## TiMoS4 in No. 187, neutral Ti-on-Mo antisite defect (Ti_Mo), supercell size: 24 atoms
PBE+D3(BJ) results
density of states within about 0.4 eV of the Fermi level: 0.454 states/eV per atom

## germanium disulfide (GeS2) in No. 137, sheet, 4-layer
PBE+D3 results
electron affinity: 4.57 eV

## 1T-TiSe2 in P-3m1, sheet, 4 layers
SCAN results
work function: 5.48 eV

## Ag3Sn in No. 59, (100)-oriented surface, film thickness 9.5 Å
GGA-PBE results
remark: doubtful: it includes the strain energy of another functional's geometry
surface energy: 0.41 J/m²